Simulation summary

When Mo2RuNi (P4/mmm, no. 123) is calculated with PBEsol, the bulk resistivity at room temperature is 12.9 micro-ohm cm.
When Ge3Sn (C2/m) is calculated with r2SCAN+D3(BJ), the electronic DOS in a window of about ±0.2 eV centered on the Fermi energy is 0.015 states/eV per atom.
When ZrTiAg (P4/mmm) (on the lattice of ZrTiCu) is calculated with r2SCAN-L, the electronic DOS in a window of about ±0.2 eV centered on the Fermi energy is 0.549 states/eV per atom.
We ran optB86b-vdW on Hf4Nb4InSn (Cmmm, no. 65) and found that its volume per atom is 20.0 A^3/atom.
We ran SevenNet-l3i5 (machine-learned potential) on NiZnAs (P4/nmm, no. 129) and found that its formation energy per atom is -0.22 eV atom⁻¹.
We ran HSE06 on Bi2Se3 (P-421c) and found that its calculated Eg^dir is 1.454 eV. In experiments on Bi2Se3 (tetradymite, R-3m), the band gap is 0.27 eV (298 K).
We ran SevenNet-0 (machine-learned potential) on NaNbF6 (sodium hexafluoroniobate) (Fm-3m, no. 225) (fixed InNbF6 cell) (remark: without LO-TO splitting) and found that its highest optical phonon frequency at Γ is 631 1/cm.
We ran r²SCAN on Sc2Se3 (scandium(III) selenide) (R-3c, no. 167) and found that its hole effective mass mh* harmonically averaged over directions is 0.339 m_e, its isotropic shear modulus μ (Hill approximation) is 33.24 GPa, its E_VRH is 86.42 GPa, its elastic stiffness c11 is 109.8 GPa and its elastic stiffness c12 is 50.82 GPa.
When Mg4Mn4Si3Ge (I4mm, no. 107) is calculated with HSE06 (remark: not the ground state; doubtful), the volume per atom is 18.1 A^3/atom.
When Mg2Zn2STeSe2 (Pmm2) is calculated with HSE06, the calculated band gap is 2.31 eV.
When akimotoite (magnesium metasilicate) (R-3, no. 148) (+3% uniaxial strain parallel to [0001]) is calculated with PBEsol, the energy relative to the unstrained structure is 7.550 meV atom⁻¹ and the tension-positive uniaxial stress is 9.419 GPa.
We ran SG4 on Sn2OFI (Cmme, no. 67) and found that its mean electronic dielectric constant ε∞ is 7.133 and its static refractive index n(0) averaged over directions is 2.671.
When MnFe2Si3 (Cmmm, no. 65) is calculated with r²SCAN, the formation energy per atom is -0.18 eV atom⁻¹.
We ran PBEsol on Zn2Sn2S3Se (Cm, no. 8) and found that its average electron effective mass is 0.63 m_e.
We ran HSE06 on NaAgLiSb (P63mc, no. 186) and found that its formation energy per atom is -0.42 eV atom⁻¹.
When Pt2Pd2Ag (C2/m, no. 12) is calculated with PET-MAD-S 1.6 (machine-learned potential), the volume per atom is 15.5 A^3/atom.
We ran PBEsol on NaYAs2O7 (C2, no. 5) (-1% uniaxial strain parallel to [100]) (remark: without LO-TO splitting) and found that its highest optical phonon frequency at Γ is 883 1/cm.
When KRuF6 (potassium hexafluororuthenate(V)) (P312, no. 149) is calculated with DD-RSH-CAM, the net magnetic moment μ is 0.38 μB/atom.
We ran optPBE-vdW on CdAs2 (cadmium diarsenide) (I4122, no. 98) (biaxial ε∥ = -3%, (110) plane) and found that its lowest ω_opt(Γ) (< 0 if imaginary) is 39.22 1/cm.
When Cs2AuCuSe2 (C2/m, no. 12) is calculated with r²SCAN, the volume per atom is 38.4 A^3/atom.
We ran PET-OMat-S (machine-learned potential) on Ga2SiS (I-42d, no. 122) (remark: without LO-TO splitting) and found that its highest optical phonon frequency at Γ is 399 1/cm.
We ran LDA on YFBr2 (P63/mmc) and found that its calculated Eg^dir is 3.478 eV.
When Al3GaO4 (P1) (-1.2% uniaxial strain along [001]) is calculated with PET-MAD-S 1.6 (machine-learned potential), the volume per atom is 14.7 A^3/atom.
When anatase TiO2 (I41/amd) (+1.5% uniaxial strain along [110], other dimensions held) is calculated with HSE06, the calculated band gap is 3.58 eV. When unstrained TiO2 (anatase, I41/amd) is measured, the band gap is 3.2 eV (bulk).